Simulation summary

crystal & system & functional & remark & result \\
\hline
clean Ta(110) surface & surface Ta atom (bonded to 9 Ta, and to O and N of the adsorbate; 0.2 Å above the adsorbate-free surface's top heavy atom) beside reacted NO (split into N (on Ta) and O (on Ta)), surface concentration Γ = 0.81 nm⁻² & r²SCAN+rVV10 & other products may be lower & shortest Ta–Ta bond length 2.76 Å; largest bonded Ta–Ta distance 3.38 Å; substrate–adsorbate bond distance d(Ta–O) 1.99 Å; substrate–adsorbate bond distance d(Ta–N) 2.01 Å \\
amorphous In-Zn oxide (In:Zn = 2:1) & In atom (neighbours O at 2.08, 2.12, 2.12, 2.14, 2.21 and 2.54 Å; nearest metal Zn at 3.20 Å; 4.69 Å from the defect) at an O vacancy holding one H (charge 0; as H on metal; the missing O was bonded to 2 In and 1 Zn; nearest metals In at 2.1 Å, In at 2.2 Å, Zn at 2.8 Å, In at 3.5 Å and Zn at 3.7 Å) & HSE06 on r²SCAN geometries & not checked against measurements; a learned potential made the glass; it may ionize in a larger cell; this method's Ga and In couplings were 30 to 70% too small in two measured radicals; the isotropic part lacks core polarization; this form is never the stable one in HSE06 & a$_{iso}$(¹¹⁵In) 63.2 MHz; weakest principal hyperfine coupling to the indium-115 nucleus 61.5 MHz; ¹¹⁵In HFCC (intermediate-magnitude principal component) 61.7 MHz; largest-magnitude principal value of the ¹¹⁵In hyperfine tensor 66.2 MHz \\
amorphous In-Ga-Zn-O (In:Ga:Zn = 1:4:1) & O atom (of a hydroxyl; neighbours Ga at 1.91 Å (which has 5 O), Ga at 1.95 Å (5 O); H at 0.980 Å; 0.98 Å from the defect) at interstitial H (charge -1; as a hydroxyl; nearest metals Ga at 2.4 Å, Ga at 2.6 Å, Zn at 2.7 Å, Ga at 2.8 Å and In at 3.0 Å) & LAK on r²SCAN geometries & such values missed their lab check; a learned potential made the glass; it may ionize in a larger cell; metals trap two of the electrons, and in HSE06 such forms are almost never as stable as charge +1 & nuclear quadrupole coupling constant C_Q of ¹⁷O 7.22 MHz; asymmetry parameter η of the electric field gradient tensor 0.68 \\
amorphous In-Ga-Zn-O (In:Ga:Zn = 1:3:2) & Ga atom (bonded to 4 O; 3.48 Å from the defect) at interstitial H (charge +1; as a hydroxyl; nearest metals Ga at 2.3 Å, Zn at 2.4 Å, Zn at 2.5 Å, Zn at 2.7 Å and Ga at 2.9 Å) & DFT-r2SCAN & such values missed their lab check; a learned potential made the glass; includes a lasting rearrangement of the glass & C_Q(⁷¹Ga) 15.5 MHz; asymmetry parameter η of the electric field gradient tensor 0.33 \\